First-principles data

| formula | symmetry | case | method | remark | formation energy [eV per atom] |
|---|---|---|---|---|---|
| SrPdCuZn | R3m | - | RPA@PBEsol | doubtful: it includes the strain energy of another functional's geometry | -0.39 |
| Sc4Sb2PTe | P4/mmm | - | optB88-vdW | doubtful: it includes the strain energy of another functional's geometry | -1.13 |
| CSi5 | P3m1 | - | LDA | doubtful: it includes the strain energy of another functional's geometry | 0.27 |
| LaAsSb | P4/nmm | - | LDA | doubtful: it includes the strain energy of another functional's geometry | -0.93 |
| Al2TeS4 | C2/m | - | rev-vdW-DF2 | - | -0.85 |
| NaBaVF6 | P312 | - | rSCAN | doubtful: it includes the strain energy of another functional's geometry | -3.51 |
| SrCd2Hg6 | Immm | - | r2SCAN | - | -0.18 |
| SrCa3S4 | Cmmm | - | HSE06 | - | -2.29 |
| Nb7Ir | R-3m | - | HSE06 | doubtful: it includes the strain energy of another functional's geometry | -0.25 |
| Nb3Mo3SiGe | R3 | - | r2SCAN+rVV10 | - | -0.40 |
| CaMgCoGa2 | P4/mmm | - | r2SCAN | doubtful: it includes the strain energy of another functional's geometry | -0.23 |
| Fe3Co4Si | I41/amd | - | PBEsol | - | -0.21 |
| Zr2Ta2NbCo | C2/m | - | BLYP | doubtful: it includes the strain energy of another functional's geometry | -0.10 |
| BaPbPCl | R3m | - | RPA@r2SCAN | - | -1.36 |
| AuCu2Sn4 | C2/m | - | r2SCAN | - | 0.02 |
| RuAg4Cu5 | P3m1 | - | PET-OMat-S (machine-learned potential) | - | 0.18 |
| In5NSb4 | Cmmm | - | r2SCAN | - | 0.24 |
| ScNi4Co | F-43m | - | PBEsol | - | -0.19 |
| ZnHg2STe2 | P3m1 | - | vdW-DF-cx | - | -0.22 |
| BeZn4Te5 | I-4 | - | PBEsol | - | -0.39 |
| tetradymite-type Sb2SeTe2 | - | - | rVV10 | doubtful: it includes the strain energy of another functional's geometry | -0.16 |
| Zr2TaGe6 | C222 | - | MS0 | doubtful: it includes the strain energy of another functional's geometry | -0.50 |
| IrSnTe4 | P2/m | - | r2SCAN+rVV10 | - | -0.27 |
| CrV2WN4 | P-6m2 | P-6m2 ordered phase, 9% dissimilar pairs | MS0 | doubtful: it includes the strain energy of another functional's geometry | -0.69 |